DFT results

Al5InN6 [P4/mmm]
functional: MS2
remark: doubtful: it includes the strain energy of another functional's geometry
formation energy per atom: -0.9 eV/atom

Ge5Si [I-4m2]
functional: DFT (r2SCAN)
formation energy per atom: 0.0 eV/atom

WSSe [P-6m2]
functional: SCAN
remark: doubtful: it includes the strain energy of another functional's geometry
formation energy per atom: -0.7 eV/atom

Mo6AgPt [Pm-3]
functional: DFT-PBEsol
formation energy per atom: 0.1 eV/atom

Ba2InNbO6 [P4/mmm]
functional: DFT-PBEsol
remark: doubtful: it includes the strain energy of another functional's geometry
formation energy per atom: -2.6 eV/atom

B2 WMo [Pm-3m]
functional: SCAN
formation energy per atom: 0.0 eV/atom

21R-SiC [R3m]
functional: DFT-PBEsol
remark: doubtful: it includes the strain energy of another functional's geometry
formation energy per atom: -0.3 eV/atom
experiment: SiC (β, cubic, F-43m): formation enthalpy = -65.3 kJ/mol (298 K)

Ti4SSeTe6 [Pm]
functional: DFT-PBE
remark: doubtful: it includes the strain energy of another functional's geometry
formation energy per atom: -0.7 eV/atom